{"formula": "NiFe2GaTe2", "sg": "P63/mmc", "case": "double counting: fixed, bands: r2scan, kelvin: 600, wavelength: 5000", "xc": "r2SCAN+DMFT at 600 K with no U on the anions and a fixed double counting", "paramagnet's gap in DMFT's optics [eV]": 0.0, "reflectance at 5000 nm by DMFT [%]": 77, "absorption coefficient at 5000 nm by DMFT [per μm]": 21.1, "weight of the conductivity under 0.5 eV by DMFT, as a share of the bands' [%]": 68, "solar absorptance of a flat surface by DMFT [%]": 53, "daylight transmittance of a metal's 10 nm film by DMFT [%]": 38}
{"formula": "Ge4SiO4TeSe5", "sg": "P-4", "case": "gap: G0W0, wavelength: 193, period: 100, width: 30, height: 150", "xc": "Meep, on r2SCAN with the gap of G0W0@r2SCAN", "wire-grid extinction ratio at 193 nm [dB]": 29.2, "wire-grid transmittance at 193 nm [%]": 27}